DFT results

LDA predicts that tetragonal AlNi2Mg (P4/mmm) (+2.25% uniaxial strain along [110]) has a density of states within about 0.2 eV of the Fermi level of 0.522 states/eV per atom, a mean Fermi velocity of 5.097 10⁵ m/s, an energy relative to the unstrained cell of 1.973 meV/atom and a uniaxial stress, positive in tension of 2.902 GPa.
HSE06 predicts that tetragonal Zn2Pt2Ba (I4/mmm) (at 2 GPa) has a density of states within about 0.2 eV of the Fermi level of 0.272 states/eV per atom.
r²SCAN+SOC predicts that tetragonal PtLaAl (P4/nmm) has a density of states within about 0.2 eV of the Fermi level of 0.572 states/eV per atom.
HSE12s predicts that orthorhombic platinum digermanide (PtGe2) (Pnnm) has a density of states within about 0.2 eV of the Fermi level of 0.293 states/eV per atom.
LDA gives trigonal SnZrHfTe6 (P312) a density of states within about 0.2 eV of the Fermi level of 0.594 states/eV per atom.
LDA gives tetragonal TlZnSr4 (P4/mmm) a density of states within about 0.2 eV of the Fermi level of 0.815 states/eV per atom.
HSE06 gives Ru3Sn2Si (Cmmm) a density of states within about 0.2 eV of the Fermi level of 0.169 states/eV per atom, a shear modulus (Hill average) of 63.18 GPa, a Young's modulus (Hill average) of 173.0 GPa, a Poisson's ratio (Hill average) of 0.369, a longitudinal speed of sound in a polycrystal of 5.389 km/s and a transverse speed of sound in a polycrystal of 2.453 km/s.
HSE06 gives BaNiCuSi (P63mc) a density of states within about 0.2 eV of the Fermi level of 0.415 states/eV per atom.
PBEsol gives RhPdAs (P4/nmm) a density of states within about 0.2 eV of the Fermi level of 0.144 states/eV per atom, a Drude plasma energy (mean over directions) of 3.085 eV, a Drude plasma energy (in the basal plane) of 3.257 eV, a Drude plasma energy (along c) of 2.709 eV, a resistivity times mean free path, ρλ (mean over directions) of 33.40 10⁻¹⁶ Ω m² and a resistivity times mean free path, ρλ (in the basal plane) of 29.94 10⁻¹⁶ Ω m².
optPBE-vdW gives cubic InPtMg (F-43m) a density of states within about 0.2 eV of the Fermi level of 0.464 states/eV per atom, a mean Fermi velocity of 8.561 10⁵ m/s, a shear modulus (Hill average) of 20.55 GPa, a Young's modulus (Hill average) of 56.84 GPa, an elastic constant C11 of 110.3 GPa and an elastic constant C12 of 66.24 GPa.
r²SCAN+D3(BJ) gives HfZr2S2Se2Te2 (Cm) (+2.4% biaxial strain in the (001) plane) a density of states within about 0.2 eV of the Fermi level of 0.056 states/eV per atom, an energy relative to the unstrained cell of 5.744 meV/atom and a mean in-plane stress, positive in tension of 1.367 GPa.
OFR2 predicts that hexagonal Ga3ZnSc3Ge2 (P-62m) has a density of states within about 0.2 eV of the Fermi level of 0.429 states/eV per atom.
HSE06 gives tetragonal ordered Ba2Sb0.5P0.5 (P4/mmm) a density of states within about 0.2 eV of the Fermi level of 0.424 states/eV per atom, a shear modulus (Hill average) of 12.94 GPa, a Young's modulus (Hill average) of 33.61 GPa, an elastic constant C11 of 44.51 GPa, an elastic constant C12 of 24.81 GPa and an elastic constant C13 of 13.91 GPa.
r²SCAN+rVV10 predicts that cubic GaRh2Mn (Fm-3m) (+0.75% uniaxial strain along [001]) has a density of states within about 0.2 eV of the Fermi level of 0.588 states/eV per atom, a mean Fermi velocity of 3.108 10⁵ m/s, a spin polarisation near the Fermi level of 64.50 %, a largest spin moment on one atom of 3.820 μB, an energy relative to the unstrained cell of 0.434 meV/atom and a uniaxial stress, positive in tension of 1.383 GPa.
MS2 gives tetragonal PbInIr2 (P4/mmm) a density of states within about 0.2 eV of the Fermi level of 0.356 states/eV per atom and a mean Fermi velocity of 7.233 10⁵ m/s.
vdW-DF2 gives orthorhombic WTi2Si6 (C222) a density of states within about 0.2 eV of the Fermi level of 0.282 states/eV per atom.
PBEsol+SOC predicts that tetragonal ordered SrMg0.5Zn0.5 (P4/mmm) (+3.38% shear strain between [100] and [001]) has a density of states within about 0.2 eV of the Fermi level of 0.751 states/eV per atom, a mean Fermi velocity of 4.203 10⁵ m/s, an energy relative to the unstrained cell of 2.568 meV/atom and a shear stress of 0.772 GPa.
revTPSS gives tetragonal Al5CuRh4 (P4/mmm) a density of states within about 0.2 eV of the Fermi level of 0.237 states/eV per atom.
HSE03 gives tetragonal CoRuY4 (I422) (on the lattice of Sc4RuCo) a density of states within about 0.2 eV of the Fermi level of 0.875 states/eV per atom.
LDA gives rhombohedral AuLa2 (R-3m) (on the lattice of La2Rh) a density of states within about 0.2 eV of the Fermi level of 1.266 states/eV per atom and a mean Fermi velocity of 3.100 10⁵ m/s.
HSEsol+SOC gives tetragonal Zn4LaMg2 (I4/mmm) a density of states within about 0.2 eV of the Fermi level of 0.338 states/eV per atom.
PBEsol gives hexagonal W3Ta2N5 (P-6m2) a density of states within about 0.2 eV of the Fermi level of 0.382 states/eV per atom, a shear modulus (Hill average) of 203.6 GPa, a Young's modulus (Hill average) of 519.5 GPa, an elastic constant C11 of 675.7 GPa, an elastic constant C12 of 185.9 GPa and an elastic constant C13 of 254.3 GPa.
MS-PBEl predicts that hexagonal AuSrP (P-6m2) has a density of states within about 0.2 eV of the Fermi level of 0.277 states/eV per atom and a mean Fermi velocity of 3.916 10⁵ m/s.
r2SCAN gives rock-salt hafnium monocarbide (+0.5% uniaxial strain along [110]) a density of states within about 0.2 eV of the Fermi level of 0.121 states/eV per atom, a Drude plasma energy (mean over directions) of 3.706 eV, a resistivity times mean free path, ρλ (mean over directions) of 27.44 10⁻¹⁶ Ω m², an energy relative to the unstrained cell of 0.435 meV/atom and a uniaxial stress, positive in tension of 2.267 GPa.
M06-SX gives cubic RhPdYMg (F-43m) (on the lattice of MgYPdAu) (remark: doubtful: the average over energy may be far from the value at the Fermi level itself, and can even change the other way) a density of states within about 0.2 eV of the Fermi level of 0.334 states/eV per atom.
LDA predicts that orthorhombic ordered W0.5Mo0.5Al (Pmmm) has a density of states within about 0.2 eV of the Fermi level of 0.618 states/eV per atom.
LDA predicts that Zr3SeTe5 (P3m1) (-0.8% biaxial strain in the (0001) plane) has a density of states within about 0.2 eV of the Fermi level of 0.302 states/eV per atom.
SCAN gives orthorhombic ordered LaIn0.5Ga1.5Al2 (Amm2) (-0.8% uniaxial strain along [001]) a density of states within about 0.2 eV of the Fermi level of 0.505 states/eV per atom.
r²SCAN+rVV10 gives orthorhombic Co4Pd3Ni (C222) a density of states within about 0.2 eV of the Fermi level of 0.742 states/eV per atom, a spin polarisation near the Fermi level of -67.62 % and a largest spin moment on one atom of 2.117 μB.
r2SCAN predicts that tetragonal SnPt2Mg (I4/mmm) has a density of states within about 0.2 eV of the Fermi level of 0.348 states/eV per atom and a mean Fermi velocity of 9.920 10⁵ m/s.
PBEsol gives FeMn3B2 (Fmm2) a density of states within about 0.2 eV of the Fermi level of 1.022 states/eV per atom.
HISS predicts that rhombohedral CuIr2Ba (R3m) has a density of states within about 0.2 eV of the Fermi level of 0.645 states/eV per atom and a mean Fermi velocity of 3.225 10⁵ m/s.